Ba2BiNbO6 (space group R-3, #148), -2% biaxial strain in the (0001) plane / GGA-PBEsol / E_strained − E_unstrained: 8.654 meV atom⁻¹ / mean in-plane normal stress in the tension-positive convention: -4.387 GPa
BiSb3O8 (space group C2, #5), +3% biaxial strain in the (001) plane / PET-OMAD-S (machine-learned potential) / E_strained − E_unstrained: 15.16 meV atom⁻¹ / mean in-plane normal stress in the tension-positive convention: 6.056 GPa
Cu2CdSnS2Se2 (space group C2, #5), -0.75% biaxial strain in the (001) plane / PET-OMAD-S (machine-learned potential) / E_strained − E_unstrained: 0.568 meV atom⁻¹ / mean in-plane normal stress in the tension-positive convention: -0.569 GPa
Mg2Sn2P3As (space group C2), +2.25% biaxial strain in the (001) plane / PET-MAD-S 1.6 (machine-learned potential) / E_strained − E_unstrained: 6.768 meV atom⁻¹ / mean in-plane normal stress in the tension-positive convention: 1.869 GPa
AgAu2TeSe3I (space group Cm, #8), +3% uniaxial strain along [001] / vdW-DF3-opt2 (remark: doubtful: it relaxed to a cell whose proportions differ from the given one's by over 8%) / E_strained − E_unstrained: 0.046 meV atom⁻¹ / uniaxial tensile stress (negative in compression): 0.087 GPa
InAlP2 (space group P-4m2, #115), +1.5% biaxial strain in the (110) plane, other dimensions held / GGA-PBEsol / E_strained − E_unstrained: 5.211 meV atom⁻¹ / mean in-plane normal stress in the tension-positive convention: 2.377 GPa
CdHg2Zn2Se5 (space group I-4m2, #119), -1% biaxial strain in the (001) plane / Stillinger-Weber (force field) / E_strained − E_unstrained: 1.438 meV atom⁻¹ / mean in-plane normal stress in the tension-positive convention: -0.895 GPa
CsK4CuO2Se (space group P4/mmm, #123), -0.75% uniaxial strain along [001] / r²SCAN / E_strained − E_unstrained: 0.287 meV atom⁻¹ / uniaxial tensile stress (negative in compression): -0.428 GPa
K2NaIrH6 (space group Fm-3m), +0.8% biaxial strain in the (110) plane / r²SCAN / E_strained − E_unstrained: 0.372 meV atom⁻¹ / mean in-plane normal stress in the tension-positive convention: 0.568 GPa
wurtzite CdSe (space group P63mc, #186), +2% biaxial strain in the (10-10) plane / Stillinger-Weber (force field) / E_strained − E_unstrained: 7.268 meV atom⁻¹ / mean in-plane normal stress in the tension-positive convention: 2.043 GPa
GeBi2Te4 (space group R-3m, #166), -1.5% uniaxial strain along [0001] / LDA / E_strained − E_unstrained: 0.982 meV atom⁻¹ / uniaxial tensile stress (negative in compression): -0.668 GPa
zircon-type LuPO4, -1.5% uniaxial strain along [001] / r²SCAN / E_strained − E_unstrained: 2.758 meV atom⁻¹ / uniaxial tensile stress (negative in compression): -5.209 GPa
α-AgGaO2 (space group R-3m), -1% biaxial strain in the (0001) plane / r²SCAN / E_strained − E_unstrained: 2.689 meV atom⁻¹ / mean in-plane normal stress in the tension-positive convention: -3.392 GPa
InGa2P3 (space group P3m1), -0.8% biaxial strain in the (0001) plane / SG4 / E_strained − E_unstrained: 1.553 meV atom⁻¹ / mean in-plane normal stress in the tension-positive convention: -1.357 GPa
AlB3N4 (space group P-4m2, #115), +1.2% biaxial strain in the (001) plane / CHGNet 0.3.0 (machine-learned potential) / E_strained − E_unstrained: 2.528 meV atom⁻¹ / mean in-plane normal stress in the tension-positive convention: 4.819 GPa
In3AlAs4 (space group P3m1, #156), -0.75% biaxial strain in the (0001) plane / GGA-PBEsol / E_strained − E_unstrained: 1.195 meV atom⁻¹ / mean in-plane normal stress in the tension-positive convention: -0.965 GPa
LaTaO4 (space group Cmc21, #36), +1% uniaxial strain along [010] / r²SCAN / E_strained − E_unstrained: 0.507 meV atom⁻¹ / uniaxial tensile stress (negative in compression): 1.175 GPa
zincblende AlP (space group F-43m, #216), -1% biaxial strain in the (110) plane / GGA-PBEsol / E_strained − E_unstrained: 2.253 meV atom⁻¹ / mean in-plane normal stress in the tension-positive convention: -1.761 GPa
GeTe2 (space group Fdd2, #43), +3% biaxial strain in the (001) plane, other dimensions held / r²SCAN / E_strained − E_unstrained: 8.207 meV atom⁻¹ / mean in-plane normal stress in the tension-positive convention: 1.071 GPa
Mg2SSe (space group P-4m2), +1.2% uniaxial strain along [001] / r²SCAN / E_strained − E_unstrained: 0.324 meV atom⁻¹ / uniaxial tensile stress (negative in compression): 0.379 GPa
Lu2C3N6 (space group R-3c, #167), +0.8% uniaxial strain along [1-100] / GGA-PBEsol / E_strained − E_unstrained: 0.137 meV atom⁻¹ / uniaxial tensile stress (negative in compression): 0.367 GPa
ZnSnSb2 (space group I-42d), +1.2% biaxial strain in the (001) plane / LDA / E_strained − E_unstrained: 1.864 meV atom⁻¹ / mean in-plane normal stress in the tension-positive convention: 0.852 GPa
Fe2AlSi (space group P4/mmm, #123), -3.6% biaxial strain in the (100) plane, other dimensions held / MACE-MPA-0 (machine-learned potential) / E_strained − E_unstrained: 55.23 meV atom⁻¹ / mean in-plane normal stress in the tension-positive convention: -25.48 GPa
ZnS (space group P3m1, #156), +0.8% biaxial strain in the (0001) plane / r²SCAN / E_strained − E_unstrained: 1.250 meV atom⁻¹ / mean in-plane normal stress in the tension-positive convention: 1.263 GPa